{"formula": "In₄NP₂As", "sg": "Amm2, #38", "case": "pressure: 8 GPa", "xc": "r²SCAN", "density of states N(E) averaged over approximately E_F ± 0.2 eV [states/eV per atom]": 0.081}
{"formula": "Nb (niobium metal)", "sg": "Im3̄m, #229", "case": "pressure: 4 GPa", "xc": "PBEsol", "density of states N(E) averaged over approximately E_F ± 0.2 eV [states/eV per atom]": 1.442, "avg. Fermi velocity v_F [10⁵ m/s]": 5.865, "T_m [K]": 2826, "experimental value": "Nb (Im-3m) at ambient pressure: melting point 2740 K (approximate)"}